Computed values

crystal & symmetry & system & method & remark & result \\
\hline
Sc8CS4 & R-3m & - & r2SCAN & - & a-axis lattice constant 7.056 Å; c 17.21 Å \\
Ba3Y2O6(101) surface & I4/mmm & 8.5 Å film & r2SCAN & - & E_surf 0.69 J/m² \\
Ti3Te5 & P-1 & - & PBEsol & - & density of states within about 0.4 eV of the Fermi energy 0.657 states/eV per atom \\
Ag2HgGeSTe3 & Cm & - & HSE12 & - & calculated Eg 1.01 eV \\
sodium hexafluoronickelate(III) & P2_1/c & Cl at the F position (site 2 of 3), 1 in 24 & BEEF-vdW & doubtful & calculated width of the largest electronic gap close to EF 0.406 eV \\
LiFeTi2O6 & R3 & neutral O vacancy (site 1 of 2), 40-atom cell & DD-r²SCANH & not the ground state & calculated ε(lowest unoccupied) − ε(highest occupied) 1.320 eV; M_tot per cell 18 μ_B; max. atomic spin moment ms 4.138 μ_B \\
BaAl2Te4(101) surface & P4/nbm & 13.1 Å film & HISS & - & calculated lowest direct bandgap 2.696 eV \\
HfAuAg & - & (110)-cut slab, about 8 Å thick, with Cd for the outermost Ag & r2SCAN & - & density of states within about 0.2 eV of the Fermi energy 0.628 states/eV per atom \\